| Formula | Symmetry | System | Functional | Remark | Highest phonon wavenumber at q = 0 (without LO–TO splitting) [1/cm] |
|---|---|---|---|---|---|
| Cs5F4Cl | #12 | shear strain of +1.12% between the [100] and [010] directions | r2SCAN | without LO-TO splitting | 200 |